Simulation summary

According to optB88-vdW, a two-dimensional (2D) nanosheet of TiSnSe4 (P2/m) (2 monolayers) (remark: doubtful: the cells may differ in a second way, such as a distortion that only some of them made, so their differences needn't come from the stated change) has a density of states within about 0.2 eV of the Fermi energy of 0.255 states/eV per atom.
At the PBE+D3(BJ) level, a sheet of TaWS4 (Cm) (2 layers) shows a density of states within about 0.2 eV of the Fermi energy of 0.414 states/eV per atom.
At the DFT-PBEsol level, the (0001) surface of Au2Ag (P-3m1) (7.0 Å film) shows a density of states within about 0.2 eV of the Fermi energy of 0.298 states/eV per atom.
At the DFT-PBE level, a slab model of the (101) surface of NiFe (~10 Å slab cut parallel to {111} of the cubic parent structure, with Ru occupying the outermost Fe sites) shows a density of states within about 0.2 eV of the Fermi energy of 1.148 states/eV per atom, a spin polarization around the Fermi energy of -18.64 % and a max. atomic spin moment m_s of 2.598 μ_B.
At the revPBE+D3(BJ) level, a two-dimensional (2D) nanosheet of vulcanite (copper(II) telluride) (3 monolayers) shows a density of states within about 0.2 eV of the Fermi energy of 0.363 states/eV per atom.
According to DFT-PBE, Bi2Pd(100) (I4/mmm) (8.4 Å thick) has a density of states within about 0.2 eV of the Fermi energy of 0.518 states/eV per atom.
According to DFT-r2SCAN, LaIrSi3(100) (I4mm) (8.6 Å thick) has a density of states within about 0.2 eV of the Fermi energy of 0.451 states/eV per atom.
At the DFT (LDA) level, AuAgIn(11-20) (R3m) (6.2 Å thick) (remark: doubtful: the k-mesh, or the interpolation on it, may be too coarse) shows a density of states within about 0.2 eV of the Fermi energy of 0.404 states/eV per atom.
At the PBE+D3(BJ) level, a sheet of TaMoS4 (Pm) (1 layer) shows a density of states within about 0.2 eV of the Fermi energy of 0.470 states/eV per atom.
At the DFT-PBE level, a slab model of the (100) surface of WMo (t ≈ 8 Å, outermost Mo atoms replaced with Re) (remark: doubtful) shows a density of states within about 0.2 eV of the Fermi energy of 1.144 states/eV per atom.
According to r2SCAN+SOC, the (111) surface of Tl2WCl6 (Fm-3m) (11.6 Å film) has a density of states within about 0.2 eV of the Fermi energy of 1.085 states/eV per atom.
At the DFT-r2SCAN level, TaWO4(010) (Cmmm) (14.1 Å thick) (remark: doubtful) shows a density of states within about 0.2 eV of the Fermi energy of 0.397 states/eV per atom.
According to DFT-PBEsol, a slab model of the (10-10) surface of TaMoN2 (t ≈ 7 Å, outermost N atoms replaced with P) has a density of states within about 0.2 eV of the Fermi energy of 0.583 states/eV per atom.
According to DFT-PBEsol, a slab model of the (10-10) surface of zinc (Zn) (t ≈ 12 Å, outermost Zn atoms replaced with Ga) has a density of states within about 0.2 eV of the Fermi energy of 0.308 states/eV per atom.
At the rev-vdW-DF2 level, Pd2GeSi(100) (Pmn21) (3.5 Å thick) shows a density of states within about 0.2 eV of the Fermi energy of 0.405 states/eV per atom.
At the optB86b-vdW level, pyrite-type silicon diphosphide(001) (Pa-3) (11.4 Å thick) shows a density of states within about 0.2 eV of the Fermi energy of 0.092 states/eV per atom.
At the DFT-r2SCAN level, Ni4As3Bi(100) (Imm2) (7.3 Å thick) shows a density of states within about 0.2 eV of the Fermi energy of 0.531 states/eV per atom.
According to DFT-PBE, B2 NiMn (Pm-3m) has a density of states within about 0.2 eV of the Fermi energy of 0.777 states/eV per atom, a spin polarization around the Fermi energy of -66.76 % and a max. atomic spin moment m_s of 3.349 μ_B.
At the DFT-PBE level, LaPd2As2(100) (I4/mmm) (4.3 Å thick) shows a density of states within about 0.2 eV of the Fermi energy of 0.531 states/eV per atom.
According to DFT-PBEsol, Zr2PtNi(010) (Amm2) (8.4 Å thick) has a density of states within about 0.2 eV of the Fermi energy of 0.795 states/eV per atom.
At the DFT-PBE level, BaMnCoAs2 (I-4m2) (remark: doubtful) shows a density of states within about 0.2 eV of the Fermi energy of 0.654 states/eV per atom, a spin polarization around the Fermi energy of 24.58 % and a max. atomic spin moment m_s of 2.792 μ_B.
According to DFT-PBE, hcp palladium(0001) (P63/mmc) (11.4 Å thick) has a density of states within about 0.2 eV of the Fermi energy of 2.402 states/eV per atom.
According to DFT-PBEsol, a slab model of the (101) surface of copper(II) oxide (CuO) (t ≈ 10 Å, outermost O atoms replaced with S) has a density of states within about 0.2 eV of the Fermi energy of 0.474 states/eV per atom.
According to WC, a slab model of the (10-10) surface of AgTiGe (~12 Å thick, indexed on the ordered crystal's axes, outermost Ag replaced by Zn) has a density of states within about 0.2 eV of the Fermi energy of 0.677 states/eV per atom, a spin polarization around the Fermi energy of -6.09 % and a max. atomic spin moment m_s of 0.560 μ_B.